DFT-r2SCAN run on amorphous Ru50Zr50 with one added In atom, initially placed in the largest voids and relaxed, averaged over sites (remark: this method missed its lab check; a learned potential made the glass; a lower path may be missing; some hops end in hardly any well; single hops understate the barrier to diffusion) finished: lowest single-hop migration barrier = 1.63 eV